First-principles data

## cubic V6SnP in No. 200
DFT (r2SCAN) results
formation energy: -0.36 eV per atom

## triclinic Fe(NO3)3·5H2O in No. 2
r²SCAN+U+rVV10 results
formation energy: -0.88 eV per atom

## monoclinic CaPd3Bi2 in No. 12
DFT (r2SCAN) results
formation energy: -0.52 eV per atom

## monoclinic C14H19NO in No. 4
r²SCAN+rVV10 results
formation energy: -0.15 eV per atom